Calculated properties

formula, symmetry, case, method, remark, isotropic ²⁷Al hyperfine coupling a [MHz], axial ²⁷Al hyperfine coupling b (A∥ = a + 2b) [MHz]
theta-Al2O3, C2/m, "F on O's site, charge 0, spin 1/2, on the O site with 3 Al at a mean 1.79 Å, about Cs symmetry, nucleus: Al with 6 O at 1.87 to 2.00 Å, 3.35 Å from the atom with the most spin, mean of 2 alike", PBEsol on HSE06 geometries, this charge is never the stable one; the isotropic part lacks core polarization, 25.8, 1.02
wurtzite aluminum nitride, P63mc, "nitrogen-on-aluminum antisite, charge +3, spin 1/2, about Cs symmetry, nucleus: Al with 4 N at 1.87 to 1.91 Å, 1.91 Å from the atom with the most spin", PBEsol on HSE06 geometries, the isotropic part lacks core polarization, -22.2, 1.27